Calculated properties

When B<sub>5</sub>PBi<sub>2</sub>Sb<sub>2</sub> (I-4m2, no. 119) is calculated with PET-OMAD-S (machine-learned potential), the E<sub>f</sub> is 0.5 eV atom⁻¹.
We ran PBEsol on Rb2ZnF2I2 (I4/mmm) and found that its modulus of rigidity (Hill average) is 7.31 GPa, its Hill-averaged Young's modulus is 19.16 GPa, its C<sub>11</sub> is 34.05 GPa, its C<sub>12</sub> is 30.57 GPa and its C<sub>13</sub> is 4.41 GPa.
We ran LDA on TiFe2In (P4/mmm) (spins up-down-up-down) and found that its N(E) within ~0.4 eV of E<sub>F</sub> is 1.245 states/eV per atom and its maximum site-projected spin moment is 0.392 μ_B.
We ran PBEsol on K<sub>5</sub>AuO<sub>2</sub>Se (P4/mmm, no. 123) (remark: doubtful) and found that its directionally averaged hole effective mass (harmonic mean) is 2.045 mₑ.
When Cu3NbSeTe3 (R3m) is calculated with MGGAC, the calculated minimum direct band gap is 1.676 eV.
When CrPd<sub>6</sub>Au<sub>2</sub> (C2/m, no. 12) is calculated with PBEsol, the theoretical density is 13.42 g/cm³, the nearest-neighbor distance averaged over all atoms is 2.721 Å, the a-axis lattice constant is 8.712 Å, the b-axis length is 3.930 Å, the unit-cell parameter c is 8.244 Å and the β (conventional cell) is 108.0 degrees.
We ran PBEsol on BiWN<sub>3</sub> (R3c, no. 161) and found that its cell volume per atom is 13 A^3/atom.
We ran r²SCAN on SnIn<sub>2</sub>GeP<sub>4</sub> (Fmm2, no. 42) ((001) in-plane biaxial strain of -1.5%) and found that its a-axis lattice constant is 7.842 Å, its b-axis length is 9.252 Å, its unit-cell parameter c is 10.52 Å, its theoretical density is 4.742 g/cm³, its nearest-neighbor distance averaged over all atoms is 2.422 Å and its distance from germanium to the closest atom in its first coordination shell is 2.312 Å.